r2SCAN gives a free-standing 2D crystal of Sn3S4Se2 (both in-plane lattice constants changed by +0.75%) an IP of 6.58 eV.
r2SCAN predicts that Fe8Co3Pt2Ni3 (space group Amm2) (-0.8% biaxial strain in the (100) plane) has a net spin moment of 1.92 μ_B/atom.
r²SCAN+rVV10 predicts that HgZn3S2Se2 (space group Pmm2) has a calculated lowest direct bandgap of 1.053 eV.
r²SCAN+D3(BJ) gives H2VO3 (space group C2/c) (no spin) a density of states within about 0.4 eV of the Fermi energy of 0.314 states/eV per atom and an energy difference E − EFM (reference initialized as FM) of 438.6 meV per V atom.
SevenNet-0 (machine-learned potential) gives Mg2Hf7O16 (space group R-3) (remark: without LO-TO splitting) an ω_max(Γ) of 768 1/cm.
PBEsol gives WCrSi4C6 (space group P3m1) (+1.6% (0001) biaxial strain) a density of states within about 0.4 eV of the Fermi energy of 0.255 states/eV per atom, a spin polarisation near the Fermi level of 13.97 %, a max. atomic spin moment ms of 1.867 Bohr magnetons, a strain energy of 8.305 meV/atom and a mean in-plane normal stress in the tension-positive convention of 7.693 GPa.
LDA gives Ag12NiIn3 (space group P4/mmm) (remark: doubtful: it includes the strain energy of another functional's geometry) an E_f of 0.03 eV per atom.
LMBJ predicts that ordered Ta0.5Nb0.5N (space group Pc) has a me* of 0.49 m_0.
r²SCAN+D3(BJ)-ATM gives C7H3ClN2O2 (space group P-1) (pressure: 3 GPa) (remark: doubtful) a mh* (harmonic average over directions) of 2.791 m_0.
PET-MAD-S 1.6+D3(BJ) (machine-learned potential) gives Po3Sb2 (space group R-3m) (remark: without LO-TO splitting) an ω_max(Γ) of 139 1/cm.
MS1 predicts that ThSnTe3 (space group P21/m) has a me* of 1.04 m_0.
vdW-DF-cx predicts that Mn5Ni (space group P-62m) (remark: doubtful: it includes the strain energy of another functional's geometry) has an E_f of -0.06 eV per atom.
vdW-DF-cx gives CrCo3 (space group Pmmn) a density of states within about 0.2 eV of the Fermi energy of 1.065 states/eV per atom, a spin polarisation near the Fermi level of -3.70 % and a max. atomic spin moment ms of 0.552 Bohr magnetons.
LDA predicts that Ag2CuIn4 (space group C2/m) (remark: doubtful: it includes the strain energy of another functional's geometry) has an E_f of 0.01 eV per atom.
rev-vdW-DF2 gives TiMo2S8 (space group P-3m1) a calculated energy band gap of 0.24 eV.
PBEsol gives VZnCd2Pb3 (space group C2/m) (remark: not the ground state) a calculated energy band gap of 0.00 eV.
evGW@r²SCAN predicts that In2Sb4O8BrCl (space group I4/mmm) has a calculated lowest direct bandgap of 2.834 eV.
r2SCAN predicts that Sr2Ca2AsBiO (space group I4mm) ((110) biaxial strain, ε∥ = +3%, ε⊥ = 0) has a median optical transition energy of 3.924 eV, a strain energy of 16.25 meV/atom and a mean in-plane normal stress in the tension-positive convention of 3.099 GPa.
vdW-DF3-opt2 predicts that MgSc2Rh (space group P4/mmm) has a bulk elastic modulus of 69 GPa.
PBEsol+DMFT gives CoAg2Ni6Cu6 (space group Fmm2) (at 4 GPa) a largest lasting magnetic moment of any d shell in the paramagnetic regime of 1.512 Bohr magnetons, a largest instantaneous d-shell moment m_inst of 1.797 Bohr magnetons and a quasiparticle mass renormalization of 3.570.
r2SCAN gives Ta2Cd (space group I4/mmm) a unit-cell edge length a of 3.432 angstrom, a cell length c of 9.620 angstrom, a mass per unit volume of 13.90 g/cm^3 and an average nearest-neighbor distance ⟨dNN⟩ of 2.853 angstrom.
r2SCAN gives BaNiPb2 (space group Cmcm) (-1% uniaxial strain along [100]) a unit-cell edge length a of 4.905 angstrom, a length of lattice vector b of 18.97 angstrom, a cell length c of 4.847 angstrom, a mass per unit volume of 8.992 g/cm^3, an average nearest-neighbor distance ⟨dNN⟩ of 2.871 angstrom and a min. Ba–1NN distance of 3.608 angstrom.
MACE-MPA-0 (machine-learned potential) gives Zn3In2Se6 (space group R3) (uniaxial strain ε = +2.25% along [11-20]) a volume per atom of 27.1 Å³ per atom.
vdW-DF-cx gives CaSnTe2 (space group P4/mmm) a mh* (harmonic average over directions) of 0.045 m_0, a VRH Poisson's ratio of 0.271, a polycrystalline longitudinal sound velocity of 3.558 km s⁻¹, a transverse sound velocity vt of the polycrystalline aggregate of 1.993 km s⁻¹ and a ΘD (elastic) of 207.9 K.
SevenNet-l3i5 (machine-learned potential) predicts that Zr2Mo2CN3 (space group Imm2) (uniaxial strain ε = +1% along [010]) has a strain energy of 1.227 meV/atom and a stress along the uniaxial loading direction (positive for tension) of 3.307 GPa.
r²SCAN-L gives Cs3K3Bi2 (space group P3m1) (on the lattice of Cs3Rb3Bi2) (remark: doubtful: the gap is so narrow that the bands may be crossed or inverted) a calculated lowest direct bandgap of 0.197 eV.
PBEsol gives PbCd2S3 (space group P3m1) a volume per atom of 27.6 Å³ per atom.
r²SCAN+D3(BJ)-ATM predicts that C6H14N2 (space group P21/c) (+0.75% (001) biaxial strain) has a calculated lowest direct bandgap of 4.963 eV.
rVV10 predicts that CTe2 (space group P42/mnm) (pressure: 0.5 GPa) (remark: doubtful: it relaxed to a cell whose proportions differ from the given one's by over 8%) has a volume per atom of 33.4 Å³ per atom.
SG4 gives In5GaP3Sb3 (space group P3m1) (uniaxial strain ε = +2.4% along [0001]) a strain energy of 4.471 meV/atom and a stress along the uniaxial loading direction (positive for tension) of 2.104 GPa.
r2SCAN predicts that NiAuPd3Al (space group P-6m2) has an E_f of -0.25 eV per atom.
rSCAN gives Cs4RbAuO2Te (space group P4/mmm) (lattice fixed to that of Cs4RbAuO2Se) a me* of 0.90 m_0.